First-principles data

1. cubic GeMg<sub>2</sub>: PBEsol+D3(BJ) (remark: doubtful: it includes the strain energy of another functional's geometry) formation energy -0.29 eV/atom [experiment: formation enthalpy -27.53 kcal/mol (298 K)]
2. monoclinic CuLa<sub>6</sub>Se<sub>5</sub> (C2/m): HSE06 (remark: doubtful: it includes the strain energy of another functional's geometry) formation energy -1.86 eV/atom
3. orthorhombic AsLi<sub>2</sub>S<sub>2</sub>Se<sub>2</sub>Tl (Fmm2): SevenNet-0 (machine-learned potential) (remark: doubtful: it relaxed to a cell whose proportions differ from the given one's by over 8%) formation energy -0.62 eV/atom
4. monoclinic SSb<sub>2</sub>SeTe (Cm): r²SCAN+D4 (remark: doubtful: it includes the strain energy of another functional's geometry) formation energy -0.21 eV/atom